Mg4HgSTe4 (R3m) was studied in HSE12, where its calculated band gap equals 1.74 eV. Within B1WC, trigonal ordered Cs0.5Li2.5Bi (P3m1, No. 156) is found to have a calculated band gap of 0.56 eV. tetragonal RbNaCdS2 (I-4m2, No. 119) was studied in evGW0@r2SCAN, where its calculated band gap equals 3.16 eV. Within LDA, trigonal InAl2NP2 (P3m1, No. 156) (pressure: 4 GPa) (remark: doubtful: the gap is so narrow that the bands may be crossed or inverted) is found to have a calculated band gap of 0.03 eV. Within MN15, monoclinic ordered Mg0.25Hg0.75S0.5Te0.5 (Pm, No. 6) (+1.6% (001) biaxial strain, out-of-plane dimension fixed) is found to have a calculated band gap of 1.45 eV. orthorhombic ordered Ga0.75Al0.25P0.25As0.75 (Pmm2, No. 25) (+3% (001) biaxial strain, out-of-plane dimension fixed) was studied in r²SCAN, where its calculated band gap equals 1.01 eV. tetragonal BaLa2Ag (P4mm, No. 99) was studied in PBEsol, where its calculated band gap equals 0.00 eV. Within AM05, monoclinic ordered K0.5Na0.5MgSi2O5F (C2/m, No. 12) is found to have a calculated band gap of 5.49 eV. orthorhombic YHfNO2 (I212121, No. 24) (cell parameters taken from ScHfNO2) was studied in HSE06, where its calculated band gap equals 3.52 eV. Within HISS, LaLuIr4B4N2 (Cmmm) is found to have a calculated band gap of 0.00 eV. Within PBEsol, tetragonal TiNbMoAl (P4mm, No. 99) (applied [001]–[110] shear of +3.6%) is found to have a calculated band gap of 0.00 eV. CdHgZn2O4 (R3m) was studied in PBEsol, where its calculated band gap equals 0.00 eV. monoclinic BaAuO2 (C2/m, No. 12) was studied in TASK, where its calculated band gap equals 1.74 eV. monoclinic ordered Ba0.25Sr0.5Ca0.25Se (P2/m, No. 10) was studied in LDA, where its calculated band gap equals 1.92 eV. Within HSE12, monoclinic TiAl5 (Cm, No. 8) is found to have a calculated band gap of 0.00 eV. Within HSE06, hexagonal CdS (uniaxially strained by -1.5% along [1-100]) is found to have a calculated band gap of 2.14 eV. Measurements on unstrained CdS (P63mc) find a band gap of 2.4 eV (295 K). monoclinic TiSi3Ge4 (Pm, No. 6) was studied in HLE17, where its calculated band gap equals 0.00 eV. Within HSE06, rhombohedral Cs4BeSb2 (R-3m, No. 166) is found to have a calculated band gap of 1.58 eV. GaBiSbInO6 (R3) (at 2 GPa) was studied in DD-r2SCANH, where its calculated band gap equals 4.80 eV. trigonal Ga4Al2NSb5 (P3m1, No. 156) was studied in r²SCAN, where its calculated band gap equals 0.00 eV. trigonal Ga2B4As3Sb3 (P3m1, No. 156) was studied in M08-SO, where its calculated band gap equals 2.96 eV. Within SCAN+rVV10, monoclinic ordered Sn0.875Ge0.125AsSe (P2, No. 3) (pressure: 2 GPa) is found to have a calculated band gap of 1.22 eV. C15 ZrCo2 (Fd-3m) (-0.8% uniaxial strain along [001]) was studied in HSE06, where its calculated band gap equals 0.00 eV. CaO4 (P2/m) was studied in SCAN+rVV10, where its calculated band gap equals 0.00 eV.